Relaxed structures from a DFT study of the aqueous cleavage of the Ge-Ge bond of Ge(GeH3)(OH)2-GeH3 (a cluster model of germanium) by OH⁻; 1 further explicit water

They can include metastable forms and fragments. Learned potentials proposed many of the starting structures.

The reactants' complex (3 Ge, 11 H and 4 O atoms, charge -1, singlet), relaxed in B3LYP-D4 in a continuum of water:
18
pbc="F F F"
O -1.505 0.133 -0.281
Ge 0.212 0.287 -0.59
O 0.287 0.964 -2.317
Ge 1.347 -1.892 -0.648
Ge 1.265 1.956 0.875
O -2.369 -2.332 -0.179
O -2.371 1.56 1.731
H -2.02 -1.38 -0.228
H 1.204 1.066 -2.618
H 0.568 -2.895 -1.53
H 1.459 -2.495 0.769
H 2.777 -1.765 -1.221
H 1.067 1.577 2.36
H 2.785 2.056 0.613
H 0.651 3.357 0.655
H -1.723 -2.85 -0.681
H -1.618 1.646 2.333
H -2.017 1.008 0.957

The products' complex (3 Ge, 11 H and 4 O atoms, charge -1, singlet), relaxed in B3LYP-D4 in a continuum of water:
18
pbc="F F F"
O -0.065 1.006 2.2
Ge -1.236 0.085 1.118
O -2.635 -0.081 2.289
Ge -0.303 -2.109 0.578
Ge 2.211 1.355 -1.077
O -1.3 0.062 -2.547
O -1.794 1.067 -0.186
H 0.804 1.083 1.773
H -2.414 -0.666 3.03
H -1.344 -2.943 -0.194
H 0.957 -1.952 -0.291
H 0.072 -2.856 1.874
H 3.545 1.984 -1.518
H 1.116 2.432 -1.046
H 1.821 0.243 -2.066
H -0.337 0.096 -2.641
H -1.477 0.447 -1.624
H 2.378 0.747 0.327

An intermediate (3 Ge, 11 H and 4 O atoms, charge -1, singlet), relaxed in B3LYP-D4 in a continuum of water:
18
pbc="F F F"
O -2.036 0.828 1.196
Ge -0.366 0.716 0.114
O -0.272 2.568 0.076
Ge -1.656 -0.452 -1.607
Ge 0.923 -0.386 1.887
O 1.235 0.727 -1.115
O 1.903 -1.839 -1.484
H -1.835 1.052 2.117
H 1.67 -0.875 -1.343
H -3.048 0.197 -1.789
H -1.899 -1.924 -1.198
H -0.964 -0.468 -2.989
H 0.287 -0.216 3.288
H 1.031 -1.907 1.62
H 2.37 0.159 1.959
H 1.982 1.177 -0.691
H -1.022 2.901 0.594
H 1.696 -2.258 -0.636

An intermediate (3 Ge, 11 H and 4 O atoms, charge -1, singlet), relaxed in B3LYP-D4 in a continuum of water:
18
pbc="F F F"
O -0.547 1.523 -3.063
Ge -0.306 0.827 -1.415
O -1.991 0.228 -1.183
Ge 1.45 -0.86 -1.225
Ge -0.993 -1.329 2.061
O -0.078 2.29 -0.391
O 0.919 1.477 2.043
H 0.277 1.881 -3.429
H -2.046 -0.361 -0.403
H 0.796 -2.206 -0.884
H 2.43 -0.432 -0.125
H 2.168 -0.941 -2.583
H -2.126 -1.474 0.925
H -2.012 -1.65 3.255
H -0.498 -2.843 1.902
H 0.311 2.05 0.488
H 1.841 1.195 1.937
H 0.404 0.624 2.093
